PBE gives SnSi7 [R3m] (on the lattice of GeSi7) an avg. NN distance r_NN of 2.342 angstrom and an avg. NN distance at the Sn site (4 neighbors) of 2.497 angstrom.
r2SCAN predicts that marcasite-type FeSe₂ (remark: doubtful) has a harmonic mean of the directional hole effective masses of 0.667 m₀.
PBEsol gives Cs4Au6S5 [P31m] (at 2 GPa) a harmonic mean of the directional hole effective masses of 2.011 m₀.
LDA gives 3C-SiC [No. 216] a calculated electronic band gap of 1.3 eV. Measurements on SiC (F-43m) find a band gap of 2.2 eV (β (cubic, diamond-type)).
PBE gives monoclinic ordered TiSi₀.₅Ge₀.₅ [No. 10] (-1.2% [100] uniaxial strain) a D(E) averaged from about 0.2 eV below to about 0.2 eV above E_F of 0.582 states/eV per atom, a mean carrier speed at the Fermi energy of 3.384 10⁵ m/s, a strain-induced change in total energy of 0.793 meV per atom and a uniaxial normal stress (compression negative) of -1.549 GPa.
r2SCAN gives cubic Nb₃Mg [No. 225] (remark: doubtful: it includes the strain energy of another functional's geometry) a relative total energy (Pm-3n phase taken as zero) of 17.61 meV per atom.
PBE gives orthorhombic CoIrSi₂ [No. 31] a ρ_calc of 9.708 g/cc, an avg. NN distance r_NN of 2.338 angstrom, a lattice parameter along the a axis of 3.083 angstrom, a lattice parameter b of 5.465 angstrom, a lattice constant c of 6.240 angstrom and an avg. NN distance at the Co site (10 neighbors) of 2.594 angstrom.
HSE06 predicts that Mn2AsCl [P-6m2] has a calculated lowest direct bandgap of 1.723 eV and a largest atomic spin magnetic moment of 4.276 μ_B.